DFT results

When Sb migration by the interstitial mechanism in Pd2Si (space group P-62m) is calculated with r2SCAN meta-GGA, the Bader charge of Sb in the lowest-energy configuration is 0.53 e, the μ(Sb) in the lowest-energy state is 0 μ_B, the ΔV_rel (ground state) is 26.1 Å³, the closest Sb-Pd contact in the lowest-energy structure is 2.52 Å and the closest Sb-Si contact in the lowest-energy structure is 2.96 Å. When a Sb atom (in C4H12N2Sb; bonded to 2 N, and to N of the surface) of the adsorbed product of the step N-H* + Sb(NMe2)3 → N-Sb(NMe2)2* + HNMe2 on (0001) surface of β-Si3N4 with NH2 and NH coverages of 6.0 and 6.0 nm⁻² (areal coverage of 0.67 per square nanometer) is calculated with r2SCAN on r2SCAN+rVV10 geometries (remark: the product may have lower forms; less sure, as electrons probably drifted into a level that the hole pulls down), the QTAIM charge of Sb in the presence of the core hole, including the hole's charge is 1.86 e and the increase in the adsorbate's Bader electron population with the core hole (an overestimate of the charge transfer) is 0.28. We ran r2SCAN meta-GGA on an extra Sb atom in amorphous Ta50C25N25 (relaxed from the largest voids, mean over sites) (remark: a learned potential made the glass) and found that its Bader effective charge of Sb at its stable site, positive for electron loss is -0.42 e, its atoms-in-molecules (AIM) volume of Sb at its stable site is 21.9 Å³, its Sb magnetic moment at the energy minimum is 0 μ_B and its d_min(Sb–X) at rest, X = any neighbouring atom is 2.43 Å. We ran r2SCAN meta-GGA on an Sb atom inserted into amorphous TaB2 (geometry-optimized from the largest cavities, site average) (remark: a learned potential made the glass) and found that its Bader effective charge of Sb at its stable site, positive for electron loss is -0.06 e, its atoms-in-molecules (AIM) volume of Sb at its stable site is 19.5 Å³, its Sb magnetic moment at the energy minimum is 0 μ_B and its d_min(Sb–X) at rest, X = any neighbouring atom is 2.35 Å.